BCl3 on the aminated (001) surface of monoclinic HfO2, carrying 3.8 bridging NH2 and 3.8 bridging OH groups per nm², associative (non-dissociative) adsorption at 0.95 nm⁻² / r2SCAN+rVV10 (remark: the surface is metastable, as it has a lower form) / shortest bond from adsorbate Cl to surface Hf: 2.92 Å / shortest bond from adsorbate B to surface O: 1.42 Å / min. d(H···Cl), H-bond with surface O-H as the donor: 2.09 Å / largest B-Cl bond length change, adsorbed minus free molecule: 0.211 Å